Simulation summary

indium(III) arsenide (InAs), La-on-In substitution (La_In), neutral by r²SCAN (remark: the host's gap nearly or wholly closes in this functional) -> force constant k of the La–As stretch (4 nearest As atoms) 5.5 eV/Å²